Simulation summary

Calculations on Si substituting for Bi in cubic K3Bi [Fm-3m] (1 in 8) with vdW-DF (remark: doubtful: it includes the strain energy of another functional's geometry) yield a substitution energy of 2.63 eV.